Computed values

[GGA-PBEsol] Hf4P2SeS3Cl2, 2D sheet: mixing energy relative to isostructural Hf2PS2Cl and Hf2PSe2Cl sheets = 3.800 meV atom⁻¹